DFT results

crystal	space group	case	functional	remark	result
Ag2HfTeO6	Fm-3m	-	mBJ	doubtful	hole mass (harmonic mean over directions) 2.728 m_e
Mg3Y4Co2	P2/m	uniaxial strain ∥ [100]: -0.75%	LDA	-	density of states within about 0.2 eV of the Fermi level 0.885 states/eV per atom